Relaxed structures from a DFT study of an As vacancy near the interface of HfO2 on Ga-terminated GaAs(001)

They can include metastable forms and reference structures, such as a clean host or a free molecule. Learned potentials proposed many of the starting structures, and made any amorphous part.

A periodic cell (As79Ga96H4Hf76O174, charge -3), relaxed in HSE06:
429
Lattice="11.3358 11.3358 0 -11.3358 11.3358 0 0.2078 -0.655 27.7449" pbc="T T T"
Ga -5.829 8.317 0.23
Ga 5.515 8.307 0.229
Ga -7.968 10.868 0.204
Ga 3.363 10.861 0.193
Ga -3.032 11.695 0.222
Ga 8.305 11.695 0.241
Ga -0.271 3.052 0.379
Ga 2.515 5.546 0.445
Ga -5.419 14.021 0.424
Ga 5.915 14.024 0.445
Ga -0.277 14.391 0.359
Ga 2.518 16.883 0.448
Ga 0.415 8.159 0.56
Ga 0.406 19.498 0.574
Ga -2.648 5.585 0.775
Ga -2.65 16.917 0.763
As -4.144 9.778 1.528
As 7.193 9.773 1.534
As 4.213 6.884 1.749
As -6.984 12.625 1.657
As 4.345 12.618 1.655
As -1.402 12.713 1.74
As -1.4 1.376 1.756
As -9.658 9.828 1.76
As 1.679 9.824 1.757
As 4.21 18.228 1.75
As 1.351 4.075 1.899
As -4.18 4.157 1.947
As 1.344 15.408 1.886
As -4.179 15.485 1.935
As -1.199 7.047 2.006
As -1.207 18.373 2.007
Ga -5.527 11.178 3.073
Ga 5.805 11.175 3.071
Ga -11.204 11.256 3.087
Ga 0.126 11.253 3.075
Ga 2.919 14.006 3.144
Ga -5.636 5.614 3.229
Ga 5.702 5.602 3.225
Ga 2.918 8.345 3.248
Ga -2.743 8.534 3.166
Ga 8.593 8.528 3.17
Ga -8.406 14.006 3.158
Ga -2.742 2.728 3.298
Ga -2.744 14.055 3.289
Ga 2.92 19.687 3.25
Ga 0.109 5.56 3.399
Ga 0.109 16.887 3.392
As -4.163 7.049 4.572
As 7.176 7.038 4.569
As -6.964 9.816 4.572
As 4.372 9.811 4.567
As -1.288 9.89 4.58
As -9.83 12.628 4.586
As -4.177 12.597 4.603
As 1.499 12.63 4.574
As 7.157 12.597 4.598
As -7.019 15.467 4.601
As 4.304 15.47 4.587
As -1.286 21.222 4.58
As -1.352 4.14 4.72
As 1.549 6.983 4.73
As -1.349 15.465 4.712
As 1.545 18.316 4.721
Ga -5.566 8.428 6.032
Ga 0.079 8.435 6.047
Ga 5.768 8.417 6.024
Ga -8.402 11.213 6.015
Ga 2.924 11.212 5.994
Ga -2.719 11.253 6.042
Ga 8.621 11.257 6.037
Ga -5.575 14.055 6.016
Ga 5.753 14.063 5.994
Ga -2.784 16.929 6.041
Ga 0.088 19.771 6.042
Ga 0.116 2.711 6.057
Ga 2.961 5.546 6.098
Ga -2.788 5.61 6.051
Ga 0.106 14.031 6.058
Ga 2.958 16.885 6.089
As -4.199 4.16 7.445
As -1.341 7.01 7.438
As -4.145 9.835 7.436
As 7.19 9.83 7.422
As 4.346 12.641 7.396
As -6.994 12.651 7.424
As 1.522 15.456 7.448
As -1.339 18.34 7.425
As -1.313 1.322 7.475
As 1.526 4.124 7.456
As -6.965 7 7.47
As 4.383 6.996 7.468
As -9.828 9.829 7.474
As 1.512 9.838 7.46
As -1.309 12.641 7.494
As -4.166 15.483 7.461
Ga 0.089 5.559 8.836
Ga 8.586 8.416 8.847
Ga 5.767 11.249 8.84
Ga 2.975 14.061 8.84
Ga 0.08 16.89 8.816
Ga 0.102 -0.078 8.923
Ga 2.97 2.743 8.878
Ga -2.739 2.763 8.873
Ga -5.564 5.596 8.919
Ga 5.776 5.574 8.912
Ga -8.401 8.409 8.901
Ga -2.755 8.418 8.868
Ga 2.927 8.406 8.881
Ga 0.084 11.208 8.94
Ga -5.568 11.253 8.855
Ga -2.738 14.06 8.907
As 1.527 6.943 10.224
As 1.499 18.256 10.245
As 1.535 1.374 10.286
As -1.367 4.213 10.261
As 4.348 4.181 10.305
As -4.161 7.046 10.311
As 7.2 7.035 10.298
As -1.363 9.777 10.326
As 4.387 9.836 10.274
As 9.939 9.837 10.278
As -6.972 9.858 10.293
As -4.163 12.63 10.316
As 7.173 12.647 10.269
As 1.584 12.663 10.257
As -1.305 15.513 10.29
As 4.341 15.481 10.291
Ga 0.208 14.114 11.645
Ga 0.024 19.677 11.578
Ga 0.15 2.893 11.674
Ga -2.657 5.741 11.745
Ga -0.003 8.198 11.666
Ga -8.354 11.325 11.708
Ga 2.976 11.252 11.705
Ga -5.595 14.065 11.714
Ga 5.796 14.084 11.7
Ga 2.898 16.859 11.735
Ga -2.726 16.95 11.704
Ga 2.891 5.58 11.776
Ga -5.534 8.499 11.762
Ga 5.809 8.472 11.755
Ga -2.845 11.128 11.791
Ga 8.477 11.19 11.783
As -1.274 1.352 12.873
As -9.816 9.728 12.86
As 1.548 9.663 12.851
As -1.22 12.644 12.903
As -6.984 6.998 13.033
As -4.129 4.25 13.074
As 4.413 7.025 13.052
As -4.145 15.548 13.105
Ga 1.617 4.084 13.193
As 4.393 12.705 13.166
As -7.007 12.755 13.228
As -1.36 18.358 13.157
As -1.068 6.697 13.287
As 7.07 9.837 13.346
As 1.519 15.452 13.253
As -4.182 9.733 13.387
Ga -0.122 10.832 14.067
Ga 11.17 10.92 14.061
Ga -2.71 13.963 14.229
Ga -2.723 2.672 14.256
Ga 2.838 8.28 14.413
Ga 2.795 19.628 14.367
Ga 5.604 5.48 14.498
Ga 5.582 16.784 14.45
Ga 0.277 17.183 14.509
Ga 3.261 14.307 14.642
Ga -2.376 8.276 14.659
Ga 8.71 8.523 14.671
Ga -5.311 11.641 14.65
Ga 6.001 11.678 14.727
Ga 3.13 3.1 14.81
O -1.493 9.903 14.917
O 9.84 9.957 14.945
O -3.75 12.622 14.892
O 7.544 12.683 14.93
O 1.752 6.961 15.013
O 1.661 18.311 15.071
O 4.281 15.715 15.302
O 4.409 4.349 15.395
H -7.956 9.259 15.439
H 3.391 9.315 15.472
O -10.776 11.241 15.738
O 0.588 11.187 15.743
O -2.273 14.301 16.03
O -2.28 3.001 16.055
O 3.112 13.305 16.14
O -5.374 6.036 16.163
O 6.027 6.07 16.203
O -3.037 7.68 16.342
O -8.159 13.385 16.305
O -0.249 16.776 16.263
O 8.277 7.816 16.359
O -0.407 8.132 16.477
O -5.495 12.144 16.472
O 5.843 12.126 16.546
O -0.376 19.468 16.497
O -0.335 5.633 16.759
O -5.76 9.051 16.827
O 5.531 9.078 16.784
Hf 1.373 6.919 16.898
Hf -0.863 10.152 16.933
Hf 10.481 10.198 16.946
Hf 1.693 12.211 17.046
Hf -3.504 12.78 16.988
Hf 7.843 12.821 17.017
O 3.521 7.19 17.121
Hf -9.674 12.251 17.054
Hf 1.449 18.364 17.135
O 3.508 18.59 17.149
O 0.766 2.77 17.154
O -8.012 11.101 17.176
O -2.574 11.14 17.178
O 8.771 11.159 17.191
O 0.777 14.078 17.151
Hf 4.252 16.598 17.249
Hf -0.942 3.854 17.344
Hf 4.285 5.237 17.29
O 3.371 11.09 17.335
Hf -0.921 15.146 17.277
Hf -4.812 7.507 17.435
Hf 6.463 7.565 17.47
O 2.246 5.096 17.576
O 2.216 16.482 17.612
O 1.689 8.892 17.738
Hf 3.759 9.158 17.746
Hf -7.466 9.302 17.835
O 1.758 20.306 17.813
Hf -1.491 7.18 17.872
Hf -6.772 12.718 17.941
Hf -1.565 18.661 17.872
Hf 4.577 12.748 18.024
O 0.052 0.268 18.206
O 0.048 11.589 18.184
O -7.228 14.812 18.35
O 4.066 14.814 18.256
O -2.064 16.647 18.297
O -2.21 5.226 18.414
O -2.16 2.296 18.596
O -4.772 13.296 18.617
O 6.586 13.404 18.599
O -2.159 13.67 18.555
O -5.96 6.064 18.7
O 5.4 6.109 18.73
O -1.017 9.127 18.699
O -1.01 20.491 18.73
Hf 1.998 3.55 18.822
Hf 1.978 14.895 18.834
O -3.357 7.731 18.887
O 7.958 7.806 18.892
O 0.234 18.275 18.859
O -8.859 12.851 18.993
O 2.462 12.889 18.977
O 0.199 6.947 19.103
O -0.083 3.811 19.244
O -6.416 11.143 19.167
O -0.069 15.209 19.187
O 5.006 8.532 19.313
O -6.334 8.448 19.38
O 4.944 11.542 19.529
Hf 0.864 8.932 19.603
Hf 0.906 20.301 19.666
Hf -0.723 12.452 19.836
Hf -0.753 1.14 19.856
O 2.607 7.316 20.029
O -8.623 10.067 20.097
O 2.736 10.073 20.051
O 2.555 18.639 20.076
Hf -1.73 4.678 20.245
Hf -1.712 16.042 20.182
Hf 7.642 13.441 20.309
Hf -3.662 13.453 20.276
O -2.493 11.786 20.42
O 8.82 11.775 20.442
Hf -6.797 6.752 20.528
Hf 4.529 6.781 20.531
O 2.255 4.567 20.573
O 2.279 15.907 20.586
O 0.215 10.742 20.657
O 0.213 22.066 20.68
Hf -3.384 8.039 20.81
Hf 7.936 8.062 20.831
Hf -6.469 9.977 20.793
Hf 4.849 10.017 20.784
O -3.624 15.445 20.826
O -3.637 4.077 20.892
O 0.778 1.848 21.091
O -1.624 2.719 21.122
Hf 2.324 11.763 21.124
O 0.8 13.202 21.057
O -1.598 14.087 21.069
O -2.074 17.866 21.106
O -2.091 6.511 21.174
Hf -9.038 11.769 21.152
O 5.02 4.783 21.31
O -4.864 6.794 21.348
O 6.476 6.806 21.343
O -4.55 9.679 21.254
O 6.775 9.698 21.262
O 5.032 16.095 21.311
Hf 1.413 6.412 21.386
O 0.534 8.234 21.54
O -0.186 16.424 21.539
Hf 1.457 17.717 21.495
O 0.465 19.507 21.521
O -0.189 5.07 21.576
O -2.073 9.387 21.608
O 9.253 9.383 21.636
O -7.841 13.527 21.73
O 3.518 13.5 21.737
O -4.584 12.493 21.785
O 6.759 12.504 21.863
O -6.928 8.323 21.975
O 4.419 8.336 21.966
O -7.186 11.265 22.143
Hf 3.368 4.093 22.221
Hf -3.262 10.943 22.242
O 4.123 11.216 22.226
Hf 3.401 15.392 22.23
Hf 8.064 10.945 22.274
Hf -4.656 4.975 22.438
O 3.181 6.23 22.4
Hf -0.065 14.465 22.43
Hf -4.656 16.308 22.404
Hf -0.072 3.121 22.459
O 3.222 17.539 22.451
Hf -0.252 9.854 22.6
Hf -0.264 21.184 22.623
O -9.722 10.746 22.773
O 1.599 10.79 22.762
Hf -1.3 6.293 23.12
Hf -1.303 17.645 23.085
O -1.456 11.51 23.17
O 9.889 11.495 23.186
O 1.639 15.218 23.223
O 1.639 3.862 23.25
O -3.356 17.582 23.346
O -3.367 6.239 23.391
Hf -6.625 12.813 23.376
Hf 4.712 12.78 23.4
O 0.681 6.422 23.513
O -1.424 15.579 23.538
O 0.679 17.762 23.533
O -1.437 4.223 23.565
O -4.968 14.386 23.565
O 6.348 14.401 23.615
O -1.23 8.316 23.728
O -1.229 19.649 23.737
Hf 4.139 7.636 23.838
Hf -7.175 7.624 23.861
O 0.328 1.965 24.043
O 5.573 5.625 24.046
O -3.718 10.253 24.05
O 0.325 13.322 24.022
O -5.785 5.643 24.058
O 7.635 10.24 24.079
O 3.911 3.41 24.193
O 3.896 14.744 24.204
O -6.985 9.767 24.427
O 2.292 8.296 24.532
O 4.344 9.748 24.455
O -8.346 12.441 24.505
O 2.984 12.448 24.529
O -5.311 7.987 24.619
O 6.019 7.977 24.584
O 2.306 19.626 24.55
Hf -8.918 10.379 24.698
Hf 2.416 10.386 24.683
O 0.164 10.223 24.776
O -5.442 12.057 24.839
O 0.164 21.548 24.791
O 5.9 12.04 24.864
Hf -0.784 0.695 25.147
Hf 1.924 2.903 25.084
Hf -0.787 12.04 25.119
Hf 1.918 14.249 25.077
O 3.338 6.116 25.211
O 3.343 17.457 25.247
O -2.2 2.143 25.322
O -1.697 6.267 25.311
Hf -3.932 6.525 25.324
Hf 6.161 9.837 25.295
Hf -5.177 9.865 25.283
O -2.201 13.493 25.302
Hf -4.209 13.693 25.315
Hf 7.125 13.687 25.343
O -1.715 17.613 25.291
Hf -3.946 17.855 25.287
Hf 1.392 6.561 25.389
Hf 1.398 17.9 25.416
O -3.571 15.727 25.527
Hf -1.476 4.23 25.581
O -3.567 4.387 25.563
O 0.613 4.559 25.59
Hf -1.423 8.792 25.62
Hf -1.48 15.578 25.557
O 0.611 15.906 25.583
Hf -1.443 20.114 25.631
Hf 4.743 4.692 25.673
Hf 4.747 16.02 25.681
O -3.325 8.346 26.128
O 7.982 8.338 26.124
O 0.511 1.786 26.471
O 0.095 7.913 26.547
O -1.769 10.675 26.457
O 9.565 10.658 26.477
O 0.509 13.13 26.451
O -8.855 10.631 26.618
O 2.47 10.614 26.608
O -5.604 14.4 26.637
O 0.081 19.242 26.559
O 3.099 3.871 26.659
O -5.485 6.224 26.715
O 5.849 6.225 26.699
O 5.724 14.396 26.657
O 3.093 15.208 26.661
O -6.256 9.269 27.184
O 5.085 9.26 27.189
O -4.03 12.257 27.211
O 7.315 12.27 27.238
H -3.111 5.938 27.517
O 1.779 6.304 27.507
H -3.114 17.263 27.503
O 1.77 17.641 27.522
O -1.304 3.732 27.596
O -1.307 15.072 27.572

A periodic cell (As79Ga96H4Hf76O174, charge -4, net moment 1 μB), relaxed in HSE06:
429
Lattice="11.3358 11.3358 0 -11.3358 11.3358 0 0.2078 -0.655 27.7449" pbc="T T T"
Ga -5.827 8.318 0.234
Ga 5.516 8.311 0.239
Ga -7.971 10.869 0.208
Ga 3.368 10.857 0.209
Ga -3.039 11.704 0.228
Ga 8.307 11.698 0.236
Ga -0.269 3.047 0.374
Ga -5.418 14.029 0.429
Ga 5.918 14.023 0.448
Ga -0.28 14.393 0.365
Ga 2.519 5.543 0.454
Ga 2.512 16.882 0.455
Ga 0.414 8.157 0.575
Ga 0.403 19.497 0.575
Ga -2.643 5.578 0.773
Ga -2.649 16.92 0.768
As -4.142 9.78 1.522
As 7.195 9.774 1.537
As -6.984 12.627 1.654
As 4.353 12.614 1.662
As -1.401 12.713 1.741
As 4.208 18.219 1.744
As -1.398 1.372 1.751
As 4.216 6.883 1.753
As -9.661 9.825 1.76
As 1.685 9.818 1.768
As 1.35 4.069 1.897
As -4.175 4.151 1.947
As 1.342 15.403 1.893
As -4.18 15.492 1.941
As -1.2 7.039 2.009
As -1.211 18.379 2.012
Ga -5.527 11.177 3.073
Ga 5.812 11.174 3.094
Ga -11.205 11.253 3.103
Ga 0.13 11.252 3.087
Ga -5.64 5.603 3.229
Ga 5.698 5.602 3.246
Ga -2.744 8.53 3.167
Ga 8.591 8.532 3.191
Ga -8.41 13.999 3.171
Ga 2.924 13.999 3.158
Ga 2.915 19.676 3.25
Ga -2.738 2.72 3.308
Ga 2.921 8.337 3.267
Ga -2.742 14.058 3.295
Ga 0.107 5.55 3.41
Ga 0.104 16.888 3.4
As -4.166 7.042 4.558
As 7.17 7.041 4.589
As -6.963 9.806 4.554
As 4.377 9.803 4.584
As -1.284 9.883 4.578
As -9.834 12.627 4.595
As -4.176 12.598 4.599
As 1.508 12.619 4.59
As 7.168 12.589 4.617
As -7.028 15.466 4.612
As 4.312 15.456 4.596
As -1.29 21.225 4.599
As -1.349 4.129 4.726
As 1.55 6.97 4.74
As -1.355 15.47 4.722
As 1.538 18.313 4.728
Ga -2.799 5.601 6.047
Ga -5.569 8.418 6.02
Ga -8.4 11.192 6.008
Ga -2.719 11.248 6.038
Ga 2.935 11.199 6.03
Ga -5.581 14.047 6.025
Ga 5.769 14.057 6.024
Ga 0.112 2.706 6.095
Ga 2.936 5.519 6.136
Ga 0.075 8.422 6.057
Ga 5.766 8.416 6.064
Ga 8.641 11.273 6.088
Ga 0.113 14.037 6.058
Ga -2.791 16.932 6.071
Ga 2.958 16.876 6.089
Ga 0.086 19.775 6.067
As -1.349 6.994 7.428
As -4.15 9.826 7.421
As -7 12.632 7.406
As 4.369 12.623 7.429
As -1.298 1.328 7.527
As -4.171 4.146 7.462
As 1.513 4.109 7.501
As -6.964 6.99 7.458
As 4.368 6.983 7.49
As -9.827 9.837 7.477
As 1.516 9.809 7.483
As 7.196 9.831 7.452
As -1.31 12.648 7.481
As -4.189 15.487 7.478
As 1.526 15.451 7.46
As -1.351 18.348 7.453
Ga -2.769 8.396 8.844
Ga -5.583 11.235 8.838
Ga 0.086 16.898 8.827
Ga -0.013 5.499 8.884
Ga -5.559 5.588 8.9
Ga -8.397 8.406 8.882
Ga 2.906 8.355 8.941
Ga 8.59 8.44 8.907
Ga 0.09 11.221 8.92
Ga 5.812 11.254 8.91
Ga -8.421 13.963 8.914
Ga -2.74 14.064 8.901
Ga 2.99 14.056 8.854
Ga 0.202 -0.014 8.995
Ga -2.657 2.84 8.967
Ga 5.734 5.557 8.961
As 4.283 4.128 10.298
As 1.487 6.853 10.252
As -4.159 7.026 10.306
As 7.17 7.03 10.328
As -6.978 9.845 10.283
As -1.39 9.803 10.28
As 4.386 9.81 10.299
As 9.98 9.875 10.282
As -4.177 12.633 10.288
As 1.59 12.653 10.269
As 7.255 12.654 10.308
As -1.307 15.515 10.293
As 4.363 15.475 10.299
As 1.514 18.258 10.25
As 1.428 1.51 10.442
As -1.178 4.065 10.447
Ga -2.675 5.582 11.629
Ga 0.013 8.266 11.576
Ga -8.412 11.343 11.625
Ga 0.218 14.122 11.641
Ga 0.049 19.708 11.572
Ga -5.564 8.461 11.726
Ga 2.996 11.243 11.721
Ga -5.62 14.054 11.693
Ga 5.844 14.081 11.699
Ga 2.915 16.857 11.731
Ga -2.735 16.951 11.714
Ga 2.555 5.167 11.825
Ga 5.721 8.393 11.823
Ga -2.853 11.159 11.759
Ga 8.698 11.336 11.901
As -0.795 1.753 12.812
As 1.516 9.671 12.866
As -9.841 9.772 12.88
As -1.229 12.663 12.897
As 4.213 6.829 12.959
As -4.09 4.206 13.121
As -6.985 6.995 13.055
As -4.169 15.534 13.096
As -1.34 18.361 13.138
As -1.395 7.011 13.166
As -6.991 12.709 13.197
As 4.429 12.699 13.163
As -4.28 9.811 13.332
As 7.079 9.809 13.315
As 1.536 15.444 13.26
Ga 1.14 3.704 13.404
Ga 11.121 11.07 14.027
Ga -0.147 10.861 14.078
Ga -2.559 2.593 14.206
Ga -2.725 13.972 14.233
Ga 2.751 8.154 14.348
Ga 2.766 19.656 14.342
Ga 5.504 5.423 14.442
Ga 5.613 16.775 14.448
Ga 0.188 5.667 14.52
Ga 0.283 17.184 14.497
Ga -2.628 8.505 14.645
Ga 8.725 8.539 14.626
Ga -5.33 11.698 14.638
Ga 3.295 14.291 14.634
Ga 3.084 2.973 14.715
Ga 6.08 11.653 14.676
O 9.846 9.987 14.93
O -3.727 12.606 14.912
O 7.646 12.636 14.892
O -1.53 9.976 14.961
O 1.569 6.896 15.066
O 1.677 18.295 15.071
O 4.311 15.7 15.308
O 4.276 4.333 15.352
H -7.976 9.222 15.47
H 3.279 9.168 15.454
O -10.758 11.227 15.735
O 0.591 11.196 15.754
O -2.272 14.304 16.041
O -2.265 2.996 16.062
O 5.985 5.988 16.155
O -5.369 6.055 16.171
O 3.134 13.313 16.16
O -3.088 7.78 16.345
O -8.133 13.37 16.318
O -0.242 16.785 16.27
O -3.033 19.086 16.307
O -0.338 5.585 16.454
O -0.4 8.164 16.492
O 5.879 12.145 16.498
O -5.489 12.158 16.477
O -0.36 19.468 16.477
O 5.562 8.991 16.713
O -5.788 9.081 16.816
Hf -0.859 10.183 16.949
Hf 10.507 10.19 16.907
Hf -9.666 12.248 17.032
Hf -3.506 12.787 16.999
Hf 7.87 12.816 16.978
Hf 1.381 6.959 17.104
O 3.46 7.171 17.061
Hf 1.712 12.215 17.052
O 0.785 14.072 17.148
Hf 1.469 18.352 17.12
O 0.778 2.764 17.188
O -8.019 11.095 17.18
O -2.57 11.155 17.234
O 8.805 11.166 17.204
Hf 4.261 16.58 17.24
O 3.528 18.576 17.174
Hf -0.927 3.831 17.317
Hf 4.241 5.197 17.252
O 3.4 11.078 17.299
Hf -0.91 15.15 17.269
Hf 6.514 7.481 17.377
Hf -4.882 7.532 17.46
O 2.21 5.104 17.646
Hf 3.807 9.152 17.647
O 2.226 16.466 17.605
Hf -1.569 7.272 17.828
O 1.723 8.926 17.783
Hf -7.484 9.31 17.84
Hf -1.544 18.648 17.842
O 1.754 20.295 17.806
Hf -6.779 12.713 17.932
Hf 4.606 12.753 17.983
O 0.075 0.252 18.205
O 0.068 11.593 18.206
O 4.083 14.807 18.263
O -2.063 16.639 18.289
O -2.123 5.28 18.35
O -7.24 14.814 18.352
O -2.126 2.328 18.581
O -4.782 13.3 18.63
O 6.61 13.407 18.571
O -2.165 13.679 18.576
O -5.958 6.037 18.71
O 5.361 6.129 18.676
O -1.028 9.135 18.726
O -1.012 20.474 18.712
O 7.952 7.776 18.848
Hf 1.99 14.885 18.833
O 0.244 18.265 18.849
Hf 1.996 3.527 18.872
O 0.214 6.942 18.898
O -3.385 7.755 18.882
O -8.843 12.835 19.008
O 2.476 12.882 18.969
O -6.415 11.116 19.148
O -0.069 3.867 19.227
O -0.064 15.199 19.186
O 4.918 8.551 19.291
O -6.303 8.427 19.361
O 4.96 11.528 19.482
Hf 0.881 8.964 19.641
Hf 0.89 20.293 19.648
Hf -0.745 1.129 19.833
Hf -0.736 12.463 19.842
O 2.551 7.307 20.054
O -8.622 10.055 20.082
O 2.698 10.098 20.11
O 2.562 18.633 20.072
Hf -1.721 4.697 20.211
Hf -1.713 16.035 20.172
Hf -3.673 13.454 20.285
Hf 7.656 13.45 20.282
O -2.501 11.79 20.436
O 8.828 11.78 20.414
Hf -6.797 6.735 20.519
Hf 4.519 6.796 20.499
O 2.256 4.573 20.607
O 2.282 15.904 20.587
O 0.192 10.739 20.68
O 0.213 22.066 20.671
Hf -3.402 8.041 20.814
Hf 7.94 8.066 20.784
Hf -6.476 9.965 20.78
Hf 4.832 10.032 20.76
O -3.63 15.447 20.822
O -3.628 4.094 20.861
O 0.789 1.863 21.057
O -1.61 2.735 21.096
O -2.087 6.524 21.141
Hf -9.035 11.766 21.131
O 0.788 13.208 21.059
O -1.605 14.091 21.081
O -2.084 17.863 21.092
O 6.77 9.699 21.208
Hf 2.306 11.776 21.163
O 5.015 4.802 21.284
O -4.867 6.785 21.348
O 6.47 6.817 21.301
O -4.561 9.681 21.263
O 5.034 16.084 21.314
Hf 1.436 6.392 21.473
O 0.474 8.194 21.515
O -0.19 16.429 21.532
Hf 1.456 17.717 21.486
O 0.458 19.504 21.509
O -0.194 5.089 21.562
O -2.092 9.38 21.625
O 9.25 9.38 21.609
O -7.835 13.532 21.724
O 3.505 13.505 21.749
O -4.6 12.49 21.795
O 6.771 12.513 21.828
O -6.931 8.316 21.962
O 4.415 8.336 21.95
O -7.187 11.264 22.121
Hf 3.399 4.087 22.24
Hf 8.056 10.942 22.24
O 4.129 11.227 22.22
Hf 3.399 15.397 22.241
Hf -3.274 10.942 22.253
Hf -0.066 3.129 22.44
Hf -4.653 4.957 22.436
O 3.201 6.228 22.435
Hf -0.072 14.475 22.437
Hf -4.661 16.331 22.386
O 3.219 17.538 22.449
Hf -0.27 9.85 22.615
Hf -0.267 21.188 22.609
O -9.724 10.746 22.758
O 1.588 10.775 22.778
Hf -1.308 6.301 23.108
Hf -1.308 17.656 23.073
O 1.643 3.876 23.236
O -1.46 11.499 23.177
O 9.879 11.489 23.172
O 1.635 15.223 23.228
O -3.365 17.598 23.332
O -3.366 6.24 23.372
Hf -6.619 12.803 23.367
Hf 4.702 12.783 23.411
O -1.429 4.229 23.549
O 0.676 6.427 23.527
O -1.428 15.592 23.537
O 0.673 17.768 23.527
O -4.98 14.389 23.555
O 6.346 14.387 23.603
O -1.233 8.315 23.737
O -1.236 19.659 23.725
Hf 4.14 7.647 23.836
Hf -7.18 7.626 23.852
O 0.326 1.97 24.02
O 5.565 5.624 24.033
O 7.601 10.248 24.038
O 0.317 13.321 24.019
O -5.779 5.631 24.056
O -3.723 10.255 24.059
O 3.907 3.407 24.2
O 3.893 14.743 24.21
O -6.988 9.769 24.41
O 2.283 8.297 24.528
O 4.338 9.752 24.454
O -8.35 12.44 24.489
O 2.973 12.446 24.53
O 2.304 19.628 24.541
O -5.315 7.985 24.607
O 6.015 7.981 24.576
Hf -8.922 10.381 24.691
Hf 2.407 10.382 24.703
O 0.155 10.223 24.789
O -5.446 12.059 24.838
O 0.165 21.552 24.78
O 5.89 12.041 24.87
Hf -0.786 0.699 25.132
Hf 1.921 2.907 25.077
Hf -0.792 12.045 25.13
Hf 1.909 14.252 25.083
O 3.344 6.134 25.223
O 3.342 17.461 25.24
O -2.201 2.146 25.304
O -1.702 6.263 25.298
Hf -3.936 6.521 25.315
Hf 6.16 9.841 25.29
Hf -5.189 9.859 25.285
O -2.205 13.502 25.293
Hf -4.216 13.699 25.312
Hf 7.123 13.684 25.344
O -1.722 17.627 25.28
Hf -3.949 17.864 25.279
Hf 1.395 6.562 25.41
Hf 1.396 17.9 25.413
O -3.568 4.383 25.542
O -3.579 15.735 25.511
Hf -1.478 4.23 25.571
O 0.615 4.562 25.58
Hf -1.427 8.794 25.632
Hf -1.491 15.59 25.559
O 0.603 15.909 25.577
Hf -1.439 20.117 25.622
Hf 4.744 4.702 25.679
Hf 4.743 16.025 25.689
O -3.329 8.339 26.121
O 7.979 8.354 26.102
O 0.506 13.132 26.45
O 0.509 1.789 26.452
O -1.777 10.677 26.458
O 9.558 10.664 26.456
O 0.091 7.91 26.555
O -8.847 10.63 26.607
O 2.473 10.612 26.621
O -5.604 14.41 26.636
O 0.082 19.243 26.552
O 3.096 3.878 26.651
O -5.483 6.225 26.708
O 5.853 6.232 26.693
O 5.723 14.4 26.655
O 3.084 15.211 26.657
O -6.259 9.266 27.173
O 5.085 9.258 27.184
O -4.027 12.274 27.206
O 7.318 12.275 27.225
H -3.101 5.92 27.497
O 1.775 6.299 27.512
H -3.1 17.255 27.483
O 1.761 17.635 27.515
O -1.302 3.727 27.579
O -1.309 15.073 27.566
